Calculated properties

We ran PBE+D3 on Cd2BaS3 (Cmmm) and found that its V/N is 28.1 Å³ per atom.
When YLuTa2O8 (P2) is calculated with MACE-MPA-0+D3(BJ) (machine-learned potential), the Voigt–Reuss–Hill shear modulus is 62.66 GPa, the aggregate Young's modulus Y (VRH) is 162.8 GPa, the Poisson's ratio (Hill) is 0.299, the polycrystalline P-wave velocity is 5.040 km/s, the transverse acoustic velocity v_T in polycrystalline form is 2.698 km/s and the Debye temperature Θ_D from the average sound velocity is 390.6 K.